DFT results

NdHI2 (P63/mmc), +2.25% shear strain between [11-20] and [0001]
functional: DFT-LDA
magnetic moment: 0.75 μB/atom